Simulation summary

We ran r²SCAN on MoAl (Cm) and found that its mean first-shell distance ⟨R⟩ for the Mo site is 2.820 Å.